- Al on B's site beside a vacancy of N in free-standing monolayer h-BN: r2SCAN+rVV10 ground-state charge for electron chemical potential at midgap 0.00 e
- Ga substituting for Se in free-standing monolayer 2H-MoSe2: HSE06 hybrid DFT ground-state charge for electron chemical potential at midgap 0.00 e, upper limit of the stable charge-state range 1 e, most negative stable charge state -1 e
- O substituting for S in free-standing monolayer 2H-MoS2: HSE06 hybrid DFT ground-state charge for electron chemical potential at midgap 0.00 e, unique stable charge state 0.00 e
- F substituting for Se in free-standing monolayer 2H-WSe2: HSE06 hybrid DFT (remark: a charge is only barely stable) ground-state charge for electron chemical potential at midgap 0.00 e, upper limit of the stable charge-state range 1 e, most negative stable charge state -1 e
- adatom of S on the S face on free-standing monolayer WSSe (Janus 2H): dielectric-dependent range-separated hybrid r2SCAN (remark: a charge is only barely stable) ground-state charge for electron chemical potential at midgap 0.00 e, upper limit of the stable charge-state range 1 e, most negative stable charge state 0.00 e
- Te on Se's site in free-standing monolayer 1T-HfSe2: dielectric-dependent range-separated hybrid r2SCAN ground-state charge for electron chemical potential at midgap 0.00 e, unique stable charge state 0.00 e
- Pd substituting for Te in free-standing monolayer 2H-MoTe2: rev-vdW-DF2 ground-state charge for electron chemical potential at midgap 0.00 e
- substrate-free 1L black phosphorus (phosphorene) with one adsorbed C atom: dielectric-dependent range-separated hybrid r2SCAN ground-state charge for electron chemical potential at midgap 0.00 e, upper limit of the stable charge-state range 1 e, most negative stable charge state -1 e
- vanadium on W's site beside an adatom of H in free-standing monolayer 2H-WS2: HSE06 hybrid DFT ground-state charge for electron chemical potential at midgap 0.00 e, upper limit of the stable charge-state range 0.00 e, most negative stable charge state -1 e
- an adatom of O on free-standing monolayer 1T-HfS2: dielectric-dependent range-separated hybrid r2SCAN ground-state charge for electron chemical potential at midgap 0.00 e, upper limit of the stable charge-state range 2 e, most negative stable charge state -2 e
- adatom of Au on the Se face of free-standing Janus 2H-MoSSe monolayer: rev-vdW-DF2 ground-state charge for electron chemical potential at midgap 0.00 e
- chlorine atom replacing sulfur in a free-standing 1T-ZrS2 monolayer: dielectric-dependent range-separated hybrid r2SCAN ground-state charge for electron chemical potential at midgap 1 e, upper limit of the stable charge-state range 1 e, most negative stable charge state 0.00 e
- silicon atom replacing tin in a free-standing 1T-SnSe2 monolayer: dielectric-dependent range-separated hybrid r2SCAN (remark: a further charge may be stable) ground-state charge for electron chemical potential at midgap 0.00 e, upper limit of the stable charge-state range 2 e, most negative stable charge state 0.00 e